- interstitial O in a stack of amorphous ZrO2 between TiN(001) electrodes, 1.9 Å from the electrode's outer plane at interface 1, 8.6×10¹³ per cm²: DFT (r2SCAN) (remark: one site in one model; includes another atom's leaving its site; includes a wider rearrangement of the stack; the oxide holds a little charge at the Fermi level; only its sign was checked against measurements) shift of the electron barrier (positive if the effective work function rises) 0.10 eV
- an N vacancy in a stack of amorphous Al2O3 between TiN(001) electrodes, in the electrode's outer plane at interface 1, at a site bonded to 1 Al + 5 Ti, 8.6×10¹³ per cm²: DFT (r2SCAN) (remark: one site in one model; only its sign was checked against measurements) shift of the electron barrier (positive if the effective work function rises) -0.03 eV
- C on O's site in a stack of amorphous SiO2 between Ru(0001) electrodes with 1.1 more O per nm², 1.1 Å from the electrode's outer plane at interface 1, at a site bonded to 1 Ru + 1 Si, 10.5×10¹³ per cm²: DFT (PBEsol) (remark: one site in one model; the defect moves or rebonds away from this site; only its sign was checked against measurements) shift of the electron barrier (positive if the effective work function rises) -0.10 eV
- Al on Hf's site in a stack of amorphous HfO2 and amorphous SiO2 between TiN(001) electrodes with 1.7 more O per nm², 2.4 Å from the outer electrode plane, interface 1 (a-HfO2), nearest neighbours 1 N + 6 O, 8.6×10¹³ per cm²: DFT (PBEsol) (remark: one site in one model; only its sign was checked against measurements) shift of the electron barrier (positive if the effective work function rises) 0.18 eV
- Al on Hf's site in a stack of monoclinic HfO2(001) between Ti3AlC(001) electrodes, interface 1, 2.8 Å from the electrode's outermost plane, site with 6 O neighbours, 7.5×10¹³ per cm²: hybrid DFT (HSE06) (remark: one site in one model; run without spin; only its sign was checked against measurements) shift of the electron barrier (positive if the effective work function rises) 0.17 eV
- H interstitial in a stack of monoclinic HfO2(001) between two TaC(001) electrodes, 3.8 Å into the electrode, measured from interface 2, 7.5×10¹³/cm²: LAK (remark: one site in one model; only its sign was checked against measurements) shift of the electron barrier (positive if the effective work function rises) 0.01 eV
- interstitial Cl in a metal/insulator/metal stack of amorphous Al2O3 between Mo(110) electrodes, with 6.2 more O per nm², 2.2 Å from the outermost electrode layer at interface 1, areal density 8.9×10¹³ cm⁻²: hybrid DFT (HSE06) (remark: one site in one model; includes another atom's leaving its site; another form of the defect shifts it differently; only its sign was checked against measurements) shift of the electron barrier (positive if the effective work function rises) 0.38 eV
- F_O in an amorphous-Ta2O5 stack with TiN(001) electrodes on both sides, interface 1, 2.0 Å from the electrode's outermost plane, site bonded to 2 Ta and 1 Ti, 8.6×10¹³ /cm²: DFT (r2SCAN) (remark: one site in one model; includes another atom's leaving its site; includes a wider rearrangement of the stack; another form of the defect shifts it differently; the oxide holds a little charge at the Fermi level; only its sign was checked against measurements) shift of the electron barrier (positive if the effective work function rises) 0.20 eV
- Nb-for-Hf substitution in a monoclinic HfO2(010) stack with TiN(001) electrodes on both sides, monoclinic HfO2 region, 3.1 Å away from the last atomic plane of the electrode at interface 1, bonded to 7×O, 9.4×10¹³ cm⁻²: DFT (PBEsol) (remark: one site in one model; includes another atom's leaving its site; includes a wider rearrangement of the stack; another form of the defect shifts it differently; only its sign was checked against measurements) shift of the electron barrier (positive if the effective work function rises) 0.08 eV
- N_O substitution in the W(110)/amorphous Al2O3/W(110) sandwich containing 6.2 extra O per nm², interface 1, 1.2 Å from the electrode's outermost plane, site bonded to 1 Al and 3 W, 8.8×10¹³ /cm²: DFT (PBEsol) (remark: one site in one model; only its sign was checked against measurements) shift of the electron barrier (positive if the effective work function rises) 0.10 eV
- substitutional F_O in a TiN(111)/o-Hf0.5Zr0.5O2/TiN(111) stack, interface 1, 1.1 Å from the electrode's outermost plane, site bonded to 3 Ti and 1 Zr, 6.3×10¹³ /cm²: DFT (r2SCAN) (remark: one site in one model; includes another atom's leaving its site; the oxide holds a little charge at the Fermi level; only its sign was checked against measurements) shift of the electron barrier (positive if the effective work function rises) 0.00 eV
- interstitial O in a stack of amorphous SiO2 between W(110) electrodes with 1.8 more O per nm², 3.6 Å inside the electrode from interface 1, 8.8×10¹³ per cm²: DFT (PBEsol) (remark: one site in one model; only its sign was checked against measurements) shift of the electron barrier (positive if the effective work function rises) 0.04 eV